a single Pd adatom on a pseudomorphic Pd overlayer one atomic layer thick on Ru(0001) was studied in transition-state theory on PBEsol with r2SCAN+rVV10's prefactor (remark: not checked against measurements; the added element's arrangement is assumed), where its single-path hopping rate in the most favourable direction at 25 °C equals 4.3e+10 s⁻¹.

Within transition-state theory on r2SCAN+rVV10, a single Ir adatom on 1.5% biaxially tensile-strained Cu(100) (remark: not checked against measurements) is found to have a single-path hopping rate in the most favourable direction at 25 °C of 6e-08 s⁻¹, a single-path hopping rate in the most favourable direction at 100 °C of 0.00055 s⁻¹, a single-path hopping rate in the most favourable direction at 250 °C of 18 s⁻¹ and a single-path hopping rate in the most favourable direction at 400 °C of 5700 s⁻¹.

a lone Cu adatom on 3% biaxially compressed W(110) was studied in transition-state theory on PBEsol with r2SCAN+rVV10's prefactor (remark: not checked against measurements), where its single-path hopping rate in the most favourable direction at 25 °C equals 7.6e+06 s⁻¹, its single-path hopping rate in the most favourable direction at 100 °C equals 8.2e+07 s⁻¹, its single-path hopping rate in the most favourable direction at 250 °C equals 1.2e+09 s⁻¹ and its single-path hopping rate in the most favourable direction at 400 °C equals 5.6e+09 s⁻¹.

an individual H atom on the (111) surface of Rh was studied in transition-state theory on RPBE with PBEsol's prefactor (remark: the same calculation in r2SCAN+rVV10 missed its lab check on barriers), where its single-path hopping rate in the most favourable direction at 25 °C equals 2.6e+11 s⁻¹ and its single-path hopping rate in the most favourable direction at 100 °C equals 5.8e+11 s⁻¹.

an individual Bi atom on the (110) surface of Mo was studied in transition-state theory on r2SCAN+rVV10 (remark: this method missed its lab check on barriers), where its single-path hopping rate in the most favourable direction at 25 °C equals 2400 s⁻¹, its single-path hopping rate in the most favourable direction at 100 °C equals 140000 s⁻¹, its single-path hopping rate in the most favourable direction at 250 °C equals 1.4e+07 s⁻¹ and its single-path hopping rate in the most favourable direction at 400 °C equals 1.8e+08 s⁻¹.

Within transition-state theory on PBEsol with r2SCAN+rVV10's prefactor, an isolated Mo atom on a single MoTe2 layer (remark: the same calculation in r2SCAN+rVV10 missed its lab check on barriers; the adatom is metastable, as it's lower once it enters or rearranges the surface; assumes that the spin changes freely along the path; functionals disagree on its spin) is found to have a single-path hopping rate in the most favourable direction at 25 °C of 37000 s⁻¹, a single-path hopping rate in the most favourable direction at 100 °C of 1.4e+06 s⁻¹, a single-path hopping rate in the most favourable direction at 250 °C of 9e+07 s⁻¹ and a single-path hopping rate in the most favourable direction at 400 °C of 9e+08 s⁻¹.

a lone Mo ad-atom directly on ZrN(100), with no layer in between was studied in transition-state theory on rev-vdW-DF2 (remark: the same calculation in r2SCAN+rVV10 missed its lab check on barriers; the program warned about an electronic state; the prefactor is assumed, and may be tenfold off), where its single-path hopping rate in the most favourable direction at 25 °C equals 1.8e-09 s⁻¹, its single-path hopping rate in the most favourable direction at 100 °C equals 4.8e-05 s⁻¹, its single-path hopping rate in the most favourable direction at 250 °C equals 5.8 s⁻¹ and its single-path hopping rate in the most favourable direction at 400 °C equals 4100 s⁻¹.

Within transition-state theory on RPBE with rev-vdW-DF2's prefactor, a single Mn adatom on bare β-Mo2N(001) (remark: the same calculation in r2SCAN+rVV10 missed its lab check on barriers) is found to have a single-path hopping rate in the most favourable direction at 25 °C of 52000 s⁻¹, a single-path hopping rate in the most favourable direction at 100 °C of 1.9e+06 s⁻¹, a single-path hopping rate in the most favourable direction at 250 °C of 1.2e+08 s⁻¹ and a single-path hopping rate in the most favourable direction at 400 °C of 1.1e+09 s⁻¹.